1. the gas-phase silylation SiH3N(CH3)2 + SiH4 → Si2H6 + HN(CH3)2: transition-state theory with Eckart tunneling on ωB97M-V//ωB97X-D3(BJ) (remark: not checked against measurements) log10 of the reaction efficiency k/k_coll at 100 °C in the high-pressure limit -28.3, log10 of the reaction efficiency k/k_coll at 200 °C in the high-pressure limit -23.0, log10 of the reaction efficiency k/k_coll at 300 °C in the high-pressure limit -19.6, log10 of the reaction efficiency k/k_coll at 400 °C in the high-pressure limit -17.2
2. tetragonal (P42/nmc) Hf0.5Zr0.5O2 with Ca on 6.25% of the cation sites and compensating vacancies on 3.12% of the O sites, stress-free, one quasi-random Hf15Zr15Ca2O62 cell: r²SCAN+rVV10 (remark: the tetragonal cell is distorted, and is tetragonal only on average) ECN(O) 3.5, d_mean(O), bond length 2.149 Å
3. Al3 Pt2 [P-3m1], randomly placed Pt vacancies, 6.0 defects per 100 lattice sites, i.e. 15% of the Pt sublattice: PBEsol typical Pt–Pt nearest-neighbor distance 2.93 Å, typical nearest-neighbor distance from Pt to Al 2.49 Å, typical Al–Al nearest-neighbor distance 2.84 Å
4. Mo(CO)4* → Mo(CO)3* + CO* on the Si-terminated (10-11) surface of hexagonal MoSi2: r²SCAN+rVV10//rev-vdW-DF2 (remark: this method puts whole depositions too far uphill) reaction energy at infinite separation of the adsorbed species -0.73 eV
5. In-Ga-Zn oxide (amorphous, 2:1:3 metal atomic ratio), O atom (bonded to 2 In and 2 Zn; 3.03 Å from the defect) at interstitial H (charge -1; as H on metal; nearest metals In at 1.8 Å, In at 2.5 Å, In at 2.9 Å, In at 3.2 Å and Zn at 3.3 Å): LAK on r²SCAN geometries (remark: such values missed their lab check; a learned potential made the glass; usually not the lowest form at this charge) ¹⁷O QCC (C_Q) 1.92 MHz
6. Ga2 Y1 [P6/mmm], r²SCAN geometry: HSE06 (remark: the lattice has imaginary phonons at 295 K in one or more functionals) product of bulk resistivity and electron mean free path for current along a, with constant mean free path 14.5 ×10⁻¹⁶ Ω m², resistivity–mean free path product for transport along c, constant-λ approximation 18.2 ×10⁻¹⁶ Ω m², resistivity scaling figure of merit ρλ (constant-λ approximation, from orientation-averaged σ) 15.5 ×10⁻¹⁶ Ω m²
7. an extra Ni atom in hydrogenated amorphous silicon carbonitride (SiCN:H) with 39% H, mean over cells' lowest sites: r2SCAN (remark: not checked against measurements; the glass is a bond-switching model; charge or spin leaves the guest in some cells; inside a band) E(3+/2+) - E_VBM -1.10 eV
8. HfO2/SiO2 on Si0.5Ge0.5(001) strained to Si, Si atom (bonded to 4 Si at 2.34 to 2.37 Å; 1.9 Å into the Si0.5Ge0.5 from the Si0.5Ge0.5/SiO2 interface at the channel's upper face) in a stack: HSE06 (remark: one small model of the interface; the alloy is an ordered stand-in) silicon partial atomic charge (IAO scheme, ground state) -0.10 e
9. polar o-phase (Pca21) ZrO2 (111) film with 3 layers of metal ions and vacuum on both sides, polar axis along c, 4 H2O adsorbed on each surface and 1 H⁺ transferred from the positive to the negative surface per 46 Å² cell: r²SCAN+rVV10 (remark: the same calculation in HSE06 missed its lab check; some molecules are loosely bound and turn easily; sensitive to the arrangement of H; the k-mesh can miss a band edge) bulk-based ionization potential (IP) of the positive polar face 6.12 eV, ionisation energy I from bulk Ev at the surface with negative bound charge 5.53 eV
10. gas-phase dissociative ionization e⁻ + TiCpMe → TiMe + Cp⁺ + 2 e⁻: ωB97M-V//ωB97X-D3(BJ) (remark: not checked against measurements; unsure, as CCSD(T) disagrees) Eth (thermochemical, 0 K) 12.64 eV
11. amorphous ternary oxide containing indium and gallium in a mole ratio of 1 to 5, O atom (bonded to 3 Ga; 3.37 Å from the defect) at an O vacancy holding two H (charge +2; as one H on metal and a hydroxyl; the missing O was bonded to 1 In and 3 Ga; nearest metals Ga at 1.9 Å, Ga at 2.2 Å, Ga at 2.3 Å, In at 2.5 Å and Ga at 3.6 Å): LAK on r²SCAN geometries (remark: such values missed their lab check; a learned potential made the glass) ¹⁷O QCC (C_Q) 5.61 MHz
12. the gas-phase dissociation AuMe(CO)⁺ → Au(CO) + CH3⁺: ωB97M-V//ωB97X-D3(BJ) (remark: not checked against measurements) energy of dissociation at 0 K 4.10 eV